Calculations on a Ga atom (bonded to 4 O; 3.33 Å from the defect) at an O vacancy holding two H (charge 0; as two H on metals; the missing O was bonded to 3 Ga; nearest metals Ga at 1.8 Å, Ga at 1.9 Å, Ga at 2.0 Å, Ga at 2.8 Å and Ga at 3.2 Å) in amorphous Ga2O3 (a-Ga2O3) with r²SCAN (remark: such values missed their lab check; a learned potential made the glass) yield a ⁷¹Ga quadrupole coupling C_Q (eQV_zz/h) of -14.7 MHz and an EFG asymmetry parameter η of 0.47.
Calculations on a surface O atom (bonded to 2 Al, and to Si of the adsorbate; 0.3 Å above the adsorbate-free surface's top heavy atom) beside intact adsorbed SiH2(NMe2)2 on bare α-Al2O3(0001) (coverage 0.73 per nm²) with r2SCAN on r2SCAN+rVV10 geometries (remark: partly dissociated, with a bond stretched by over 18%; a bond of the surface opens) yield a ground-state Bader charge of O of -1.67 e and a Bader charge on O in the core-hole state, including the charge of the hole of -0.97 e.
With HSE, we obtain for interstitial O near the interface of amorphous SiO2 on amorphous InGaZnO4 (model 2) (1.1 Å into the amorphous SiO2 from interface 2, bonded to 1 In + 1 O at charge +1, bonded to 3 In at charge -2) (remark: one site in one model; includes a wider rearrangement of the stack; the defect moves or rebonds away from this site; not converged with the cell's size; this method missed its lab check) an effective correlation energy U for defect charge q = -1 of -1.41 eV.
With r2SCAN+rVV10, we obtain for the band of the rock of CH3 bonded to Mo (mixed with the Mo-C stretch of CH3 bonded to Mo; the lower in wavenumber of 2 such; one mode per cell) at the reacting site after the step O-MoCl4* + AlMe3 → O-MoMeCl3* + AlMe2Cl (earlier: MoCl5 binds at O-H and loses Cl as HCl) on α-cristobalite SiO2(101) surface with 4.9 single silanol groups per nm² (1.6 nm² cell) (remark: the product may have lower forms) a share of the assigned vibration in the band of 71 %.